First-principles data

Calculations on the initial uptake of methylsilane with no inhibitor on dimerized Ge(100) (2×1) with one Ge-H bond on every dimer atom vs. a-SiO$_{2}$ with [OH] = 4.1 nm⁻² (precursor at 10 Pa) with transition-state theory on ωB97M-V//r2SCAN+rVV10 (no better than guessing on published processes) (remark: r2SCAN+rVV10 missed its lab check on sticking probabilities; first steps on ideal surfaces, not a film's selectivity; one patch of a glass that a learned potential made; the slab has a lower form; this approach missed its lab check on selectivity) yield a base-10 logarithm of the ratio of uptake rates on H-passivated Ge versus SiO$_{2}$ at 400 °C of -4.2, a base-10 logarithm of the ratio of uptake rates on H-passivated Ge versus SiO$_{2}$ at 500 °C of -3.5 and a base-10 logarithm of the ratio of uptake rates on H-passivated Ge versus SiO$_{2}$ at 600 °C of -3.0.